| Compound | Theory | Remark | Result |
|---|---|---|---|
| substitutional Si on the W site in freestanding 2H-WSe2 monolayer | r²SCAN+rVV10 | not checked against measurements | formation energy when neutral (from diamond-structure Si and bcc W) 3.48 eV |
| substitutional S on the Te site in freestanding 2H-MoTe2 monolayer | r²SCAN+rVV10 | not checked against measurements | formation energy when neutral (from α-S and solid Te) -0.94 eV |
| substitutional Al on the W site in freestanding 2H-WS2 monolayer | r²SCAN+rVV10 | a lower bound, as the guest's own compounds aren't counted; not checked against measurements | neutral dopant formation energy in W-rich conditions with fcc Al as the dopant reference 3.00 eV; neutral dopant formation energy in S-rich conditions with fcc Al as the dopant reference 0.45 eV |
| substitutional N on the S site in freestanding 2H-MoS2 monolayer | rev-vdW-DF2 | a lower bound, as the guest's own compounds aren't counted; not checked against measurements | neutral-state formation energy, Mo-rich, relative to N2 gas for N 0.49 eV; neutral-state formation energy, S-rich, relative to N2 gas for N 1.83 eV |
| substitutional Co on the Mo site in freestanding 2H-MoSe2 monolayer | HSE | a hybrid suits the metal reservoir poorly; not checked against measurements | neutral defect formation energy referenced to hcp Co and bcc Mo 3.80 eV |